Computed values

TiCo2Al5 (I4/mmm, tetragonal), point defect Va_{Al} (q = 0) (13-fold site), simulation box of 32 atoms by DFT-PBEsol -> average outward displacement of the defect's nearest neighbors -0.023 Å, largest host-atom relaxation distance 0.073 Å